Formula & Symmetry & Case & expt. & Functional & Remark & Calculated band gap [eV] \\
\hline
Ba$_{2}$S$_{6}$TiV & P$\bar{3}$m1 & under biaxial strain of -2% in the (0001) plane & - & GGA-PBE & - & 0.00 \\
Mg$_{4}$N$_{4}$Sn & P$\bar{4}$3m & - & - & HSEsol & - & 1.62 \\
wurtzite AsGa & P6$_{3}$mc & - & AsGa (phase not stated): band gap = 1.42 eV (crystalline material) & HSE & - & 1.41 \\
K$_{2}$NbO$_{6}$Ta & P4/mmm & - & KTa0.5Nb0.5O3 (alloy): band gap = 3.6 eV & HSE06@PBE & - & 3.59 \\
BaPbSe$_{6}$Sn$_{2}$ & P4/mmm & - & - & GGA-PBEsol & - & 0.00 \\
AsNb$_{2}$P$_{2}$Ta & Cm & uniaxial strain ∥ [100]: +2% & - & r2SCANh & - & 0.00 \\
ordered Hf$_{0.5}$Zr$_{0.5}$Cl$_{4}$ & P2 & +2% (100) biaxial strain, out-of-plane dimension fixed & - & HSE06@PBE & - & 5.27 \\
HgZnSiSe2S2 & P-4 & +1.5% biaxial strain in the (110) plane & - & PBE0 & - & 2.65 \\
ordered Ga$_{0.5}$Al$_{0.5}$N & P3m1 & +2% (0001) biaxial strain, out-of-plane dimension fixed & - & HSE06@PBE & - & 3.59 \\
C & Ia-3 & - & C (phase not stated): band gap = 5.5 eV (indirect) & optB86b-vdW & - & 2.48 \\
ScTi$_{2}$V & Pmm2 & lattice parameters set to ScHf$_{2}$V values & - & r²SCAN & doubtful & 0.00 \\
CSeSi$_{2}$Te$_{5}$ & P3m1 & P = 2 GPa & - & HSE & - & 0.00 \\
Ca$_{2}$NbO$_{6}$Sc & P4/mmm & - & - & GW (G₀W₀@PBE) & - & 2.82 \\
AgCuNiSn & Pmm2 & +3% [001] uniaxial strain, lateral dimensions fixed & - & GGA-PBE & - & 0.00 \\
Si-XII & - & P = 5 GPa & Si (diamond structure, Fd-3m) at ambient pressure: band gap = 1.12 eV & r²SCAN & - & 0.00 \\
AlP & P6$_{3}$mc & lattice parameters set to AlAs values & unstrained AlP (zincblende, F-43m): band gap = 2.45 eV (298 K, indirect) & GW (G₀W₀@PBE) & - & 2.81 \\
BaPbZr2O6 & Pmm2 & +1.6% uniaxial strain along [001] & - & GGA-PBEsol & - & 3.42 \\
In3AsSb2 & Imm2 & +1.5% biaxial strain in the (001) plane & - & r2SCAN+D3(BJ)-ATM & - & 0.00 \\
wurtzite SZn & P6$_{3}$mc & - & band gap = 3.91 eV (2H, 2 K, gap at Gamma) & PBE0@PBE & - & 4.21 \\
tetragonal SrZrO3 & I4/mcm & - & - & GGA-PBE & - & 3.64 \\
InNbV$_{2}$ & Ama2 & - & - & GGA-PBEsol & - & 0.00 \\
Ba2TiSnO6 & P4/mmm & -1% biaxial strain in the (100) plane & - & GGA-PBEsol & - & 2.58 \\
AgH$_{8}$Li$_{3}$N$_{4}$ & I$\bar{4}$ & - & - & GGA-PBEsol & - & 1.76 \\
HfO$_{3}$Sr & Cmcm & - & HfO3Sr (cubic perovskite, Pm-3m): band gap = 6.1 eV & PBE0@PBE & - & 6.52 \\